When monoclinic NiTa2Se7 in C2/m, monoclinic is calculated with r2SCAN+rVV10, the net magnetic moment μ is 0.0 μ_B/atom.
When tetragonal MnKTe2 (114) in I-4m2, tetragonal is calculated with r²SCAN, the vacuum work function is 4.4 eV.
When the (21-34) surface of Ca3UO6 in R-3 is calculated with r²SCAN, the γ_surf is 1.1 J m-2.
We ran derived from AMSET without the carriers' screening of phonons (r2SCAN's bands fitted to HSE06's, with spin-orbit coupling), and from the phonons' Boltzmann equation (r2SCAN+rVV10) on orthorhombic Cd3SeS2 in Cmc2_1, orthorhombic (temperature: 300) and found that its peak n-type ZT at 600 K with the lattice thermal conductivity scaled from 300 K is 0.089.
We ran r2SCAN0 on hexagonal La5Si3O13 in P6_3/m, hexagonal and found that its enthalpy of formation is -3.6 eV per atom.
We ran r²SCAN on Cu4TiS4 in I-42m and found that its bulk modulus K is 84 GPa.
When geikielite (magnesium titanate) is calculated with harmonic phonons in HSE06 (as a correction to r2SCAN's), the average vibrational frequency calculated with the HSE06 hybrid functional is 406 cm^-1, the harmonic ZPVE at the HSE06 level is 75.5 meV per atom, the lowest phonon frequency at cell-doubling wavevectors (HSE06, negative if imaginary) is 132 cm^-1, the highest phonon wavenumber from the HSE06 hybrid functional is 813 cm^-1, the per-axis RMS thermal displacement of O atoms at 0 K from HSE06 is 0.0524 angstrom and the O mean force constant ⟨F⟩ from HSE06 is 227 N/m.
We ran HSE on Ba2SnTe3 in C2/m and found that its calculated bandgap energy is 2.2 eV.
We ran r²SCAN on monoclinic V4Ni2O9 in Cc, monoclinic and found that its enthalpy of formation is -2.3 eV per atom.
When rhombohedral La2NF in R-3m, rhombohedral is calculated with r²SCAN, the bulk modulus K is 91 GPa.
When monoclinic W2SrO6 in C2/m, monoclinic is calculated with derived from AMSET without the carriers' screening of phonons (r2SCAN's bands fitted to HSE06's, with spin-orbit coupling), and from the phonons' Boltzmann equation (r2SCAN), the peak n-type ZT at 900 K with the lattice thermal conductivity scaled from 300 K is 0.0969.
When CrB-type tantalum monoboride is calculated with the Boltzmann equation for a metal (on r2SCAN's electron-phonon coupling, with PBEsol's spin-orbit correction), the r2SCAN electron mean free path at 300 K, including any spin-orbit correction is 16.5 nm, the intrinsic (phonon-limited) resistivity ρ_e-ph at T = 300 K (r²SCAN plus SOC correction, if any) is 11.14 micro-ohm cm, the r2SCAN square-wire resistivity ρ (w = 8 nm, T = 300 K, any SOC correction included) is 26.0 micro-ohm cm, the τ_Drude (300 K, r2SCAN, SOC-corrected where applicable) is 21.0 fs, the resistivity anisotropy ρ_max/ρ_min (r2SCAN, with any spin-orbit correction) is 1.48 and the electrical resistivity due to phonon scattering at 300 K in the direction of highest conductivity (r²SCAN plus any spin-orbit coupling correction) is 9.93 micro-ohm cm.
When tetragonal Ni4ScP3 in P4/mmm, tetragonal is calculated with r²SCAN, the ratio of the second-largest to the largest principal plasma energy is 1, the flat-surface absorptance averaged over the solar spectrum is 46 %, the daylight transmittance at a film thickness of 10 nm is 30 %, the plasmonic FOM (−Re ε/Im ε) at 633 nm is 0.00, the R(633 nm) is 43 % and the reflectance difference between polarizations at 633 nm is 9 points.
When tetragonal RhPt2Ge in I4/mcm, tetragonal is calculated with G₀W₀@r2SCAN, the G0W0 quasiparticle lifetime of electrons 2 eV above the Fermi level is 7.0 fs, the inelastic mean free path (IMFP) of 2 eV electrons from G₀W₀ is 3.6 nm, the inelastic mean free path (IMFP) of 5 eV electrons from G₀W₀ is 1.8 nm, the inelastic lifetime τ of 2 eV holes in the G0W0 approximation is 3.6 fs and the hole IMFP at 2 eV (G0W0) is 0.8 nm.
When monoclinic MgCu2SiTe3S in Cm, monoclinic is calculated with HSE, the calculated smallest direct band-gap energy E_g,dir is 1.75 eV.
We ran r²SCAN on TaNb2B4 in Immm and found that its ρ(300 K) is 10 micro-ohm cm.